{"formula": "Cs2P2S6", "sg": "Immm", "xc": "r2SCAN+rVV10", "Cs RMS displacement per axis at 0 K [angstrom]": 0.050, "P RMS displacement per axis at 0 K [angstrom]": 0.054, "S RMS displacement per axis at 0 K [angstrom]": 0.064}
{"formula": "NbIrSn", "sg": "F-43m", "xc": "r2SCAN", "Nb RMS displacement per axis at 0 K [angstrom]": 0.032, "Ir RMS displacement per axis at 0 K [angstrom]": 0.027, "Sn RMS displacement per axis at 0 K [angstrom]": 0.032}